Simulation summary

Within HSE06, LiAuP2 (lithium gold phosphide) [Cc, monoclinic] is found to have a calculated energy band gap of 0.67 eV.
Mo4Co2CuNi [Pmm2] (2 + 2 superlattice) was studied in GGA-PBEsol, where its formation energy equals 0.05 eV atom⁻¹.